Simulation summary

According to DFT (r2SCAN), Ru at the Σ3 (112)[1-10] symmetric tilt grain boundary (coherent twin) in bcc W (substituting for W, 8.13 solute atoms per nm²) (remark: the solute changed the boundary's structure) has a shortest Ru-W distance of 2.64 Å, a shortest Ru-Ru distance of 2.74 Å, a Bader charge of the Ru solute of -0.56 e and an expansion normal to the boundary, relative to the clean one of -0.16 Å.